Calculated properties

At the HISS level, substitutional aluminum (Al_Zr) near the interface in an amorphous ZrO2-on-Al2O3 stack, both layers amorphous (2.7 Å from interface 1 in a-ZrO2, coordinated by 8 O) (remark: one site in one model; includes a wider rearrangement of the stack; involves a charge at which the stack's own anions bond to each other; not converged with the cell's size; the same calculation in HSE06 missed its lab check) shows a +1/-1 CTL referenced to the VBM of amorphous ZrO2 of 2.04 eV.